Computed values

PBEsol run on triclinic Te₄Se₅ (space group P1) finished: bulk modulus K = 32 GPa